Computed values

When a surface Al atom (bonded to 3 O, and to Cl of the adsorbate; 0.2 Å below the adsorbate-free surface's top heavy atom) beside reacted ZrCl4 (split into Cl3Zr (on Al and O) and Cl (on Al)) on bare amorphous Al2O3 (coverage 0.90 per nm²) is calculated with r²SCAN ΔSCF on r²SCAN+rVV10 geometries (remark: its lab check passed, but had no case like this; one small patch, and a learned potential made the glass; other products may be lower), the core-level Al 2p3/2 binding-energy shift (relative to the substrate's own line) is 0.50 eV, the initial-state part of the Al 2p3/2 shift (relative to the substrate's own line) is 0.38 eV and the final-state (screening) part of the Al 2p3/2 shift (relative to the substrate's own line) is 0.12 eV.